- InPd4Sr (F-43m), Au atom occupying a Pd lattice site (Au(Pd)), 1 in every 16 substituted: HSE06 hybrid DFT density of states within about 0.4 eV of the Fermi level 0.277 states/eV per atom
- Ni4CaB (P6/mmm), Ga atom occupying a B lattice site (Ga(B)), 1 in every 6 substituted: HISS density of states within about 0.4 eV of the Fermi level 0.307 states/eV per atom
- In3CuAg8 (P3m1): DFT (PBEsol) density of states within about 0.4 eV of the Fermi level 0.284 states/eV per atom
- NiPtFe2 (I4/mmm), neutral vacant Pt site (Va(Pt)), 32-atom supercell: r²SCAN+rVV10 density of states within about 0.4 eV of the Fermi level 0.630 states/eV per atom, spin polarisation near the Fermi level -60.14 %, largest spin moment on one atom 3.136 μB
- Ga5RuSc (P4/mmm), neutral O interstitial (O(i)), 28-atom supercell: r²SCAN+D3(BJ) density of states within about 0.4 eV of the Fermi level 0.330 states/eV per atom
- Ir2NbTiCa (I-4m2), neutral vacant Nb site (Va(Nb)), 25-atom supercell: r2SCAN meta-GGA density of states within about 0.4 eV of the Fermi level 0.675 states/eV per atom
- IrAl3 (P63/mmc), Mo substituting for Ir, 25% Mo: TM density of states within about 0.4 eV of the Fermi level 0.272 states/eV per atom
- Zn2AgZr (P4/mmm), W atom occupying a Zr lattice site (W(Zr)), 1 in every 8 substituted: r²SCAN+SOC density of states within about 0.4 eV of the Fermi level 0.476 states/eV per atom